| formula | space group | system | method | remark | result |
|---|---|---|---|---|---|
| tungstenite (tungsten disulfide) | P6_3/mmc, No. 194 | calcium at the tungsten position, chemical potentials referenced to the elemental phases | HSE06 | a hybrid suits this metal reservoir poorly; not checked against measurements | formation energy ΔEf with the Fermi level at the center of the bandgap 2.59 eV; equilibrium charge state for a mid-gap Fermi level -1 e; formation energy in the 0 charge state with the Fermi level at the valence band maximum 3.22 eV; formation energy in the -1 charge state with the Fermi level at the valence band maximum 3.38 eV; formation energy in the -2 charge state with the Fermi level at the valence band maximum 4.21 eV |
| wurtzite aluminum nitride | - | cobalt at the aluminum position, chemical potentials referenced to the elemental phases | HSE06 | a hybrid suits this metal reservoir poorly; not checked against measurements | formation energy ΔEf with the Fermi level at the center of the bandgap 3.29 eV; equilibrium charge state for a mid-gap Fermi level -1 e; formation energy in the +1 charge state with the Fermi level at the valence band maximum 3.42 eV; formation energy in the 0 charge state with the Fermi level at the valence band maximum 3.99 eV; formation energy in the -1 charge state with the Fermi level at the valence band maximum 6.09 eV; formation energy in the -2 charge state with the Fermi level at the valence band maximum 11.60 eV |
| In3AlAs4 | P-43m | interstitial Ni, an ordered alloy, with the pure elements as reservoirs | r2SCAN+rVV10 with HSE06 band edges | a lower state may be missing; not checked against measurements | formation energy ΔEf with the Fermi level at the center of the bandgap 1.41 eV; equilibrium charge state for a mid-gap Fermi level 1 e |
| arsenic triselenide | C2/m, No. 12 | bromine at the selenium position, 4i site, CN = 3 (As), d_avg = 2.62 Å, each μ equal to that of the pure element | rev-vdW-DF2 with HSE06 band edges | not checked against measurements | formation energy ΔEf with the Fermi level at the center of the bandgap -0.25 eV; equilibrium charge state for a mid-gap Fermi level 1 e |
| bixbyite dysprosium oxide | - | copper in an interstitial position, chemical potentials referenced to the elemental phases | rev-vdW-DF2 with HSE06 band edges | a lower state may be missing; the guest's 4f shell is frozen; not checked against measurements | formation energy ΔEf with the Fermi level at the center of the bandgap 2.16 eV; equilibrium charge state for a mid-gap Fermi level 1 e |
| 2H-tungsten diselenide | - | chromium in an interstitial position, chemical potentials referenced to the elemental phases | rev-vdW-DF2 with HSE06 band edges | a lower state may be missing; not checked against measurements | formation energy ΔEf with the Fermi level at the center of the bandgap 2.54 eV; equilibrium charge state for a mid-gap Fermi level 1 e |
| cubic boron arsenide | - | oxygen in an interstitial position, chemical potentials referenced to the elemental phases | r2SCAN with HSE06 band edges | a lower state may be missing; not checked against measurements | formation energy ΔEf with the Fermi level at the center of the bandgap -0.18 eV; equilibrium charge state for a mid-gap Fermi level 0.00 e |
| indium gallium zinc oxide | R3m, No. 160 | magnesium at the zinc position, chemical potentials referenced to the elemental phases | HSE06 | not checked against measurements | formation energy ΔEf with the Fermi level at the center of the bandgap -2.47 eV; equilibrium charge state for a mid-gap Fermi level 0.00 e; formation energy in the 0 charge state with the Fermi level at the valence band maximum -2.47 eV |
| ScAl7N8 | Cm | W on Al's site, an ordered alloy, on the 2a site with 4 N neighbours at a mean 1.91 Å, with the pure elements as reservoirs | HSE06 | a hybrid suits this metal reservoir poorly; not checked against measurements | formation energy ΔEf with the Fermi level at the center of the bandgap 4.58 eV; equilibrium charge state for a mid-gap Fermi level 1 e; formation energy in the +3 charge state with the Fermi level at the valence band maximum -2.31 eV; formation energy in the +2 charge state with the Fermi level at the valence band maximum -0.59 eV; formation energy in the +1 charge state with the Fermi level at the valence band maximum 1.90 eV; formation energy in the 0 charge state with the Fermi level at the valence band maximum 5.60 eV |
| inverse spinel zinc orthostannate | P4_122, No. 91 | calcium at the tin position, chemical potentials referenced to the elemental phases | r2SCAN with HSE06 band edges | not checked against measurements | formation energy ΔEf with the Fermi level at the center of the bandgap 1.20 eV; equilibrium charge state for a mid-gap Fermi level -1 e |
| beta-Ga2O3 | C2/m | Y on Ga's site, on the 4i site with 6 O neighbours at a mean 2.00 Å, with the pure elements as reservoirs | r2SCAN with HSE06 band edges | not checked against measurements | formation energy ΔEf with the Fermi level at the center of the bandgap -3.50 eV; equilibrium charge state for a mid-gap Fermi level 0.00 e |
| beta-silicon nitride | - | magnesium at the silicon position, chemical potentials referenced to the elemental phases | r2SCAN with HSE06 band edges | not checked against measurements | formation energy ΔEf with the Fermi level at the center of the bandgap 1.71 eV; equilibrium charge state for a mid-gap Fermi level -2 e |
| rutile germanium dioxide | P4_2/mnm, No. 136 | sulfur at the oxygen position, chemical potentials referenced to the elemental phases | r2SCAN with HSE06 band edges | not checked against measurements | formation energy ΔEf with the Fermi level at the center of the bandgap 5.74 eV; equilibrium charge state for a mid-gap Fermi level 0.00 e |
| hafnium oxide | Pca2_1, No. 29 | erbium at the hafnium position, chemical potentials referenced to the elemental phases | r2SCAN with HSE06 band edges | the guest's 4f shell is frozen; not checked against measurements | formation energy ΔEf with the Fermi level at the center of the bandgap 0.59 eV; equilibrium charge state for a mid-gap Fermi level -1 e |
| alpha-quartz silica | - | rhenium at the silicon position, chemical potentials referenced to the elemental phases | HSE06 | a hybrid suits this metal reservoir poorly; not checked against measurements | formation energy ΔEf with the Fermi level at the center of the bandgap 7.75 eV; equilibrium charge state for a mid-gap Fermi level 0.00 e; formation energy in the +2 charge state with the Fermi level at the valence band maximum 2.32 eV; formation energy in the +1 charge state with the Fermi level at the valence band maximum 3.88 eV; formation energy in the 0 charge state with the Fermi level at the valence band maximum 7.75 eV; formation energy in the -1 charge state with the Fermi level at the valence band maximum 13.59 eV |
| zinc-blende InSb | F-43m | Ta on In's site, with the pure elements as reservoirs | HSE06 | an unsure finite-size correction; a hybrid suits this metal reservoir poorly; not checked against measurements | formation energy ΔEf with the Fermi level at the center of the bandgap 2.56 eV; equilibrium charge state for a mid-gap Fermi level 0.00 e; formation energy in the +1 charge state with the Fermi level at the valence band maximum 2.42 eV; formation energy in the 0 charge state with the Fermi level at the valence band maximum 2.56 eV |